formula	space group	theory	remark	formation energy from the elements [eV/atom]	experiment
Au$_{2}$InAsS$_{4}$	P1	DFT (PBEsol)	-	-0.15	-
Ru$_{2}$IrNb$_{3}$	P4/mmm	DFT (PBEsol)	-	-0.27	-
AlPt$_{6}$Sc	P4/mmm	DFT (r2SCAN)	-	-0.93	-
MgCdI2	P63/mmc	DFT (PBEsol)	-	-0.71	-
TaMg$_{2}$N$_{3}$	C2/m	hybrid DFT (HSE06)	doubtful: it includes the strain energy of another functional's geometry	-1.18	-
HgPb$_{2}$STe$_{2}$	Imm2	revTPSS	doubtful: it includes the strain energy of another functional's geometry	-0.23	-
GaScLi$_{2}$Se$_{4}$	I$\bar{4}$	hybrid DFT (HSE06)	doubtful: it includes the strain energy of another functional's geometry	-1.32	-
ordered ZrTa$_{0.5}$Nb$_{2.5}$S$_{6}$	P1	PET-MAD-S 1.6 (machine-learned potential)	-	-1.32	-
SnGaKS$_{4}$	I$\bar{4}$	DFT (PBEsol)	-	-0.75	-
Zr2Zn2Sn	Cmmm	DFT (PBEsol)	-	-0.44	-
In$_{2}$Ni$_{4}$CaLa	P$\bar{6}$m2	DFT (PBEsol)	-	-0.28	-
gallium(III) arsenate	I$\bar{4}$	hybrid DFT (HSE06)	-	-1.61	GaAsO4 (P3121): formation enthalpy = -1.739 eV/atom (298 K)
Ga$_{2}$MgTe$_{4}$	R$\bar{3}$m	DFT (r2SCAN)	doubtful: it includes the strain energy of another functional's geometry	-0.56	-
Pt4InGa3Ge4	P-43m	MACE-MPA-0 (machine-learned potential)	-	-0.45	-
AlHfSc$_{2}$C	P4/mmm	hybrid DFT (HSE06)	doubtful: it includes the strain energy of another functional's geometry	-0.69	-
Mn3PtAs	P-4m2	TM	doubtful: the cell isn't fully relaxed	0.26	-
SrCaLa2Pt8	C2/m	BLYP	doubtful: it includes the strain energy of another functional's geometry	-1.09	-
Ta$_{5}$HfC$_{6}$	P$\bar{3}$m1	DFT (PBEsol)	-	-0.75	-
Nb$_{5}$Ta$_{2}$	I4/mmm	rMS-RPBEl	-	0.00	-
Al4As2PSb	I-4	MS1	-	-0.53	-
VNaCl$_{6}$	R$\bar{3}$	DFT (PBEsol)	-	-1.21	-
bismuth antimonate	P1	r²SCAN+D3(BJ)-ATM	doubtful: it includes the strain energy of another functional's geometry	-1.34	-
In2Al3P2As3	R3m	DFT (LDA)	-	-0.38	-
SrEuSb$_{2}$As$_{2}$	Pm	MACE-MPA-0 (machine-learned potential)	-	-0.76	-
Co$_{2}$YB$_{2}$	Fddd	hybrid DFT (HSE06)	doubtful: it includes the strain energy of another functional's geometry	-0.31	-
V$_{2}$MgBr$_{6}$	C2/m	rVV10	not the ground state	-1.32	-
Mo$_{3}$Ti	Immm	hybrid DFT (HSE06)	-	-0.12	-
In$_{4}$Cs$_{4}$PoTe$_{3}$	I4mm	DFT (PBEsol)	-	-0.53	-
ordered CdS$_{0.2}$Se$_{0.6}$Te$_{0.2}$	Imm2	rVV10	doubtful: it includes the strain energy of another functional's geometry	-0.54	-
Mn4Pd4Ge	I4/mmm	r²SCAN+rVV10	not the ground state	-0.36	-
SnRhNb	F$\bar{4}$3m	DFT (PBEsol)	-	-0.51	-
Au$_{2}$MoMg	P4/mmm	hybrid DFT (HSE06)	doubtful: it includes the strain energy of another functional's geometry	0.00	-